Computed values

r2SCAN shifted to the HSE06 gap + SOC run on NaBa₂AmO₆ in Fm3̄m, no. 225 finished: zero-frequency electronic refractive index = 1.99, high-frequency dielectric constant = 3.98, real part of the complex refractive index at 589 nm = 2.04, Abbe value = 29, energy at which direct absorption first reaches 1 per micrometre = 3.84 eV, theoretical optical absorption onset relative to E_g = 0.03 eV
r2SCAN+rVV10 shifted to the HSE06 gap run on Cs2CeTb2Se6 in C2/m finished: zero-frequency electronic refractive index = 2.29, high-frequency dielectric constant = 5.24, real part of the complex refractive index at 589 nm = 2.57, long-wavelength birefringence = 0.210, birefringence (λ = 589 nm) = 0.425, energy at which direct absorption first reaches 1 per micrometre = 2.34 eV